Calculated properties

r²SCAN run on Cs2Ga3 (space group I4/mmm), (101) slab, film thickness 11.6 Å finished: workfunction = 1.29 eV
HSE run on HfPo (space group P63/mmc), (11-20) slab, film thickness 5.6 Å finished: workfunction = 3.60 eV
r²SCAN run on MgZrPtAg (space group F-43m), (110) slab, film thickness 4.6 Å finished: workfunction = 4.09 eV
HSEsol run on SrAuCuGe2 (space group I-4m2), (100) slab, film thickness 8.7 Å finished: workfunction = 4.07 eV
MVS run on ScZrAl (space group I4mm), (100) slab, film thickness 11.0 Å finished: workfunction = 3.56 eV
HISS run on MgSc2Pd4Sn (space group R-3m), (11-20) slab, film thickness 4.6 Å finished: workfunction = 3.76 eV
MGGAC run on WTiSiGe3 (space group C2), (100) slab, film thickness 4.2 Å finished: workfunction = 4.85 eV
BEEF-vdW run on V3Mo2Rh (space group P4/mmm), (101) slab, film thickness 5.7 Å finished: workfunction = 3.97 eV
r²SCAN run on Y3RhAl3Sn2 (space group P-62m), (10-10) slab, film thickness 12.4 Å finished: workfunction = 3.36 eV
GGA-PBEsol run on UCu2Si2 (space group I4/mmm), (100) slab, film thickness 5.8 Å finished: workfunction = 4.12 eV
r²SCAN run on Sc4Au3In (space group R-3m), (11-20) slab, film thickness 12.0 Å finished: workfunction = 3.82 eV
DFT-LDA run on Co2Al3 (space group I4/mmm), (101) slab, film thickness 8.6 Å finished: workfunction = 4.24 eV
mBEEF run on SrCo2Ga2 (space group I4/mmm), (100) slab, film thickness 8.3 Å finished: workfunction = 3.70 eV
HSE run on Nb2W6Mo3 (space group C2/m), (110) slab, film thickness 8.8 Å finished: workfunction = 4.38 eV
r²SCAN run on Ge2Te2S (space group Cmc21), (100) slab, film thickness 7.7 Å finished: workfunction = 5.17 eV
HSE03 run on Y3ScAg2 (space group P4/mmm), (110) slab, film thickness 5.0 Å finished: workfunction = 3.00 eV